Computed values

crystal	theory	remark	Allen-Feldman thermal conductivity at 100 K [W/(m K)]	Allen-Feldman thermal conductivity at 150 K [W/(m K)]	Allen-Feldman thermal conductivity at 200 K [W/(m K)]	Allen-Feldman thermal conductivity at 250 K [W/(m K)]	Allen-Feldman thermal conductivity at 400 K [W/(m K)]	Allen-Feldman thermal conductivity at 500 K [W/(m K)]
a-Si₂₅As₅Se₇₀ (at.%)	r2SCAN+rVV10	a learned potential made the glass; this method failed its lab check; its conductivities tend to be low	0.118	0.128	0.135	0.139	0.145	0.147